DFT results

The neutral O vacancy (3-fold site) in IrSc₆O₁₂ (R3̄) (38-atom cell, from the pure elements) was studied in DFT-HSE06, where its E_form equals 1.88 eV.
Within SevenNet-l3i5 (machine-learned potential), Ni3AgAl4 (P4/mmm) is found to have an average volume per atom of 13.3 Å³ per atom.